DFT results

amorphous Al₂O₃ with 7.2 F atoms/nm², surface Al atom (bonded to F and 3 O, and to F of the adsorbate; 1.3 Å below the adsorbate-free surface's top heavy atom) beside reacted XeF2 (split into Xe (with no bond to the surface) and 2 × F (on Al)), coverage 0.90 per nm² / HSE06 ΔSCF on r²SCAN+rVV10 geometries (remark: its lab check passed, but had no case like this; one small patch, and a learned potential made the glass; the surface is metastable, as it has a lower form; other products may be lower) / core-level Al 2p3/2 binding-energy shift (relative to the substrate's own line): 0.41 eV